First-principles data

- Mg9Si5 in R32: r2SCAN mean Bader basin volume (Mg) 6.9 Å³, mean Bader basin volume (Si) 41.9 Å³
- C6H16ClN in P31c: r2SCAN+rVV10 shifted to the HSE06 gap refractive index at long wavelengths 1.58, electronic permittivity 2.48, refractive index at 589 nm 1.59, birefringence at long wavelengths 0.008, birefringence at 589 nm 0.009, Abbe number 63
- PdAu14Sn intermetallic in Amm2: r2SCAN states at Fermi level with spin-orbit coupling 0.31 per eV per atom
- C6H8Cl2O4Pb2 in P21/c: r2SCAN+rVV10 bulk over shear modulus 2.58, longitudinal sound speed 3.52 km/s, transverse sound speed 1.78 km/s, mean sound speed 1.99 km/s, Debye temperature 266 K, minimum lattice thermal conductivity 0.79 W/(m K)
- YZr2Sn intermetallic in Cmcm: r2SCAN electrons per atom (filled shells, Y 4d) 1.9, band centre from the Fermi level (filled shells, Y 4d) -1.81 eV, electrons per atom (filled shells, Zr 4d) 3.1, band centre from the Fermi level (filled shells, Zr 4d) -1.34 eV, electrons per atom (filled shells, Sn 5s) 1.4, band centre from the Fermi level (filled shells, Sn 5s) -7.59 eV
- MAX-phase Cr2GaN: r2SCAN elastic constant (C11) 274 GPa, elastic constant (C12) 78.1 GPa, elastic constant (C13) 86.4 GPa, elastic constant (C33) 321 GPa, elastic constant (C44) 128 GPa
- HfIrAu intermetallic in I4mm: r2SCAN resistivity times mean free path along worst axis 35.0 ×10⁻¹⁶ Ω m²
- Ra3Ni2H12 (radium nickel hydride) in P-3m1: r2SCAN electrons per atom (filled shells, Ni 3d) 8.7, band centre from the Fermi level (filled shells, Ni 3d) -4.01 eV, electrons per atom (filled shells, H 1s) 1.4, band centre from the Fermi level (filled shells, H 1s) -4.87 eV
- Y2NiSb (yttrium nickel antimonide) in Amm2: r2SCAN mean interband ε2 from 800 to 2500 nm 19
- TlAc3O3 (thallium actinium oxide) in C2/m: r2SCAN+rVV10 plasma frequency 1.89 eV, rms Fermi velocity 3.64 ×10⁵ m/s, resistivity times mean free path 67.6 ×10⁻¹⁶ Ω m², lowest plasma frequency 0.51 eV, highest plasma frequency 3.18 eV, resistivity times mean free path along best axis 25.7 ×10⁻¹⁶ Ω m²
- Rh2SnSb (rhodium tin antimonide) in Pmc21: r2SCAN mean Bader basin volume (Rh) 18.3 Å³, mean Bader basin volume (Sn) 17.8 Å³, mean Bader basin volume (Sb) 19.8 Å³
- La6SnSb2Te3 in C2/m: r2SCAN+rVV10 shear modulus 31.3 GPa, Young's modulus 79.4 GPa, Poisson ratio 0.27, density 6.32 g/cm³, hydrostatic bulk modulus 56.9 GPa, universal anisotropy index 2.0
- Fe6Ge2C in P4/mmm: r2SCAN permittivity at 633 nm (ε1) -0.04, permittivity at 633 nm (ε2) 22
- Ba3CeU2O9 (barium cerium uranium oxide) in P3m1: r2SCAN+U electron mass (in the ab plane) 2.6 m_e
- Ta4Nb7 intermetallic in P-1: r2SCAN formation energy 0.00 eV per atom
- Ta4Nb3Co6 intermetallic in R-3m: r2SCAN nearest neighbours (Co–Co) 2.41 Å, nearest neighbours (Nb–Co) 2.52 Å, nearest neighbours (Ta–Ta) 2.63 Å
- Mn3RuPt12 intermetallic in P4/mmm: r2SCAN formation energy -0.38 eV per atom
- Y10Mn13C18 (yttrium manganese carbide) in I-43m: r2SCAN elastic constant (C11) 301 GPa, elastic constant (C12) 62.1 GPa, elastic constant (C44) 86.1 GPa
- Al5Sb3Te3 in Pmm2: HSE06 calculated least direct gap 1.57 eV, calculated band gap with spin-orbit coupling 1.43 eV, calculated least direct gap with spin-orbit coupling 1.50 eV
- LiSrHg2F8 (lithium strontium mercury fluoride) in P-1: r2SCAN site moments (Hg) 0.16 μB
- Na3AcNp2Te6 (sodium actinium neptunium telluride) in C2/m: r2SCAN+rVV10 electron mass (along b) 0.32 m_e, electron mass (at 6° from the normal to the bc plane) 0.51 m_e, electron mass (at 6° from c) 0.66 m_e
- C12H14ClN3 in P-1: r2SCAN+rVV10 shifted to the HSE06 gap refractive index at long wavelengths 2.01, electronic permittivity 4.03, refractive index at 589 nm 2.39, birefringence at long wavelengths 1.001, birefringence at 589 nm 1.795, onset of direct absorption at 1 per μm 2.48 eV
- ScTiB4 (scandium titanium boride) in P6/mmm: r2SCAN (remark: metallic, and in good metals electrons carry most of the heat) electronic thermal conductivity by Wiedemann Franz at 300 K 100 W/(m K), bulk over shear modulus 0.94, longitudinal sound speed 11.6 km/s, transverse sound speed 7.67 km/s, mean sound speed 8.39 km/s, Debye temperature 1190 K, minimum lattice thermal conductivity 3.4 W/(m K); vs experiment: Sc0.5Ti0.5B2 (alloy, P6/mmm): Debye temperature 1060 K (calorimetric)
- Sc4Pd2Cu3 in C2/m: r2SCAN plasma frequency 3.77 eV, rms Fermi velocity 4.11 ×10⁵ m/s, resistivity times mean free path 15.5 ×10⁻¹⁶ Ω m², lowest plasma frequency 3.58 eV, highest plasma frequency 4.03 eV, resistivity times mean free path along best axis 14.3 ×10⁻¹⁶ Ω m²